DFT results

formula  symmetry  case  functional  remark  result  experiment
Al2As3Ga  Pmn21, #31  -  DFT-HSE06  -  theoretical lowest direct bandgap 2.012 eV  -
Nb3PS6  P21/m, #11  -  DFT-r2SCAN  -  density ρ 4.476 g/cm³; average nearest-neighbour interatomic distance 2.379 angstrom; unit-cell parameter a 10.26 angstrom; b-axis length 3.478 angstrom; unit-cell edge length c 11.04 angstrom; β (conventional cell) 108.9 degrees  -
AuIn2Pd8  Immm, #71  -  DFT-HSE06  -  electronic density of states near the Fermi level (within about 0.4 eV) 0.309 states/eV per atom  -
V8N  P42/mnm  -  r2SCAN+D3(BJ)  -  enthalpy of formation -0.40 eV atom⁻¹  -
F12PbSn3  P4/mmm, #123  -  vdW-DF  doubtful: the cell's symmetry or starting geometry may have kept it from a lower structure  direction-averaged hole mass m_h (harmonic mean) 0.557 mₑ  -
B5Cr2Ir3  Imm2, #44  neutral V_{Ir} (4-fold site), supercell of 50 atoms  TASK  -  electronic density of states near the Fermi level (within about 0.4 eV) 0.488 states/eV per atom  -
orthorhombic CuGeO3  Pmma, #51  S_{O} (3-fold site), 1 out of 18  r2SCAN+D3(BJ)  not the ground state  unit-cell parameter a 8.311 angstrom; b-axis length 2.957 angstrom; unit-cell edge length c 4.930 angstrom; average distance from the impurity site to the 3 nearest atoms 2.224 angstrom; ΔV_atom/V_atom 3.174 %  -
beta-SiZr  Cmcm, #63  Bi_{Si}, 1 out of 12  DFT-HSE06  -  electronic density of states near the Fermi level (within about 0.4 eV) 0.328 states/eV per atom  -
BaAuZnIn  R3m  neutral In vacancy, 32-atom cell, from the pure elements  DFT-HSE06  doubtful: it includes the strain energy of another functional's geometry  formation enthalpy 0.88 eV  -
Sb2Te5  -  neutral Sb_{Te} (4-fold site) in a sheet, supercell of 35 atoms  HISS  -  electron affinity χ 5.14 eV  -
As2NaPb2Rb(11-20)  P3m1, #156  4.3 Å slab  MS1  -  IP 2.84 eV  -
AgLaYZn(110)  F-43m, #216  7.7 Å slab  DFT (LDA)  -  electronic density of states near the Fermi level (within about 0.2 eV) 1.183 states/eV per atom  -
Au2SbY5  I4/mcm, #140  -  SCAN+rVV10  -  electronic density of states near the Fermi level (within about 0.4 eV) 0.775 states/eV per atom  -
AgO2Sc  C2/m, #12  -  DFT-PBEsol  -  threshold energy for strong absorption (10 per micrometer) 2.785 eV; optical reflectance for 589 nm light 22.17 %; refractive index at a wavelength of 589 nm 2.779; extinction coefficient k at 589 nm 0.000; refractive index at a wavelength of 193 nm 1.705; extinction coefficient k at 193 nm 1.170  -
LaY4  R-3m, #166  -  DFT-PBEsol  -  bulk modulus B 39 GPa  -
Ca2MgPt7P3  I-4m2  neutral P vacancy (4-fold site), 26-atom cell  DFT-PBEsol  -  electronic density of states near the Fermi level (within about 0.4 eV) 0.350 states/eV per atom  -
I3Ru  P63/mcm, #193  -  HSE06+D3(BJ)  doubtful: the cell's symmetry or starting geometry may have kept it from a lower structure  electronic density of states near the Fermi level (within about 0.4 eV) 0.484 states/eV per atom  -
FeO4S  Pmn21, #31  neutral V_{O} (site 1 of 3), pure-element reservoirs, 24-atom supercell  DFT-HSE06  not the ground state  formation enthalpy 2.61 eV  -
Y3AuZn2  P-3m1  (11-20) surface, 10.0 Å film  DFT-PBEsol  -  surface energy γ 1.12 J/m2  -
C7Mo2W5  P-6m2, #187  -  DFT-r2SCAN  -  electronic density of states near the Fermi level (within about 0.4 eV) 0.168 states/eV per atom  -
InPd5Se  P4/mmm, #123  Te_{Se}, 1 out of 4  DFT-r2SCAN  -  unit-cell parameter a 4.063 angstrom; unit-cell edge length c 7.128 angstrom; average distance from the impurity site to the 8 nearest atoms 2.626 angstrom; ΔV_atom/V_atom 1.608 %  -
NaCd4P3  R-3m  (11-20) surface, 6.5 Å film  DFT-r2SCAN  -  surface energy γ 0.67 J/m2  -
InO4Pd2  C2/c, #15  -  r2SCAN+rVV10  -  electronic density of states near the Fermi level (within about 0.4 eV) 0.309 states/eV per atom  -
Al2NiSr  R3m, #160  -  PET-OMat-S (machine-learned potential)  -  bulk modulus B 55 GPa  -
Ca3Ga3Si  P-1  neutral Ca vacancy (8-fold site), 28-atom cell  r2SCAN+SOC  -  electronic density of states near the Fermi level (within about 0.4 eV) 0.452 states/eV per atom  -
Gd3InO6  R-3, #148  -  DFT-PBEsol  -  unit-cell parameter a 9.613 angstrom; unit-cell edge length c 11.11 angstrom  -
Ga5In3Se8  P3m1, #156  -  r2SCAN+D3(BJ)  -  theoretical largest gap near E_F 0.975 eV; theoretical energy separation between the highest filled and lowest empty states 0.975 eV  -
Si3Y  I4/mmm, #139  Ru_{Y} (17-fold site), 1 out of 8  r2SCAN+rVV10  -  electronic density of states near the Fermi level (within about 0.4 eV) 0.335 states/eV per atom  -
InNi5P  P4/mmm, #123  -  DFT-PBEsol  doubtful: the average over energy may be far from the value at the Fermi level itself, and can even change the other way  electronic density of states near the Fermi level (within about 0.4 eV) 0.419 states/eV per atom  -
MgCu2SnSe4  Pmn21  -  DFT-r2SCAN  -  unit-cell parameter a 8.171 angstrom; b-axis length 7.024 angstrom; unit-cell edge length c 6.702 angstrom; density ρ 5.060 g/cm³; average nearest-neighbour interatomic distance 2.457 angstrom; closest atom–atom distance 2.414 angstrom  MgCu2SnSe4 (tetragonal, I-42m): density = 5.197 g/cm³ (X-ray density)
face-centered cubic Pd(111)  -  13.4 Å slab  DFT-r2SCAN  -  surface energy γ 1.54 J/m2  Pd (fcc, Fm-3m): mean surface energy = 2.1 J/m²
Pb3SeSn2Te4(100)  Imm2, #44  8.9 Å slab  DFT (LDA)  doubtful: it includes the strain energy of another functional's geometry  surface energy γ 0.39 J/m2  -